triclinic C$_{14}$H$_{13}$ClN$_{2}$PdS in P$\bar{1}$, No. 2 was studied in r²SCAN+rVV10, where its avg. Bader vol. (N) equals 11.6 Å³, its avg. Bader vol. (H) equals 6.6 Å³, its avg. Bader vol. (Pd) equals 20.7 Å³, its avg. Bader vol. (C) equals 10.2 Å³, its avg. Bader vol. (S) equals 20.2 Å³ and its avg. Bader vol. (Cl) equals 33.2 Å³.
monoclinic C$_{4}$H$_{4}$CoN$_{2}$O$_{6}$V$_{2}$ in C2/c, No. 15 was studied in r²SCAN+rVV10, where its V quadrupolar coupling constant C$_{Q}$ (absolute value) equals 5.79 MHz, its maximum vanadium nuclear quadrupole resonance (NQR) frequency equals 1.22 MHz, its zz component of the N electric-field-gradient tensor in its principal axis system equals -7.26 ×10²¹ V/m², its N-site field-gradient asymmetry parameter equals 0.24, its N quadrupolar coupling constant C$_{Q}$ (absolute value) equals 3.59 MHz and its maximum nitrogen nuclear quadrupole resonance (NQR) frequency equals 2.90 MHz.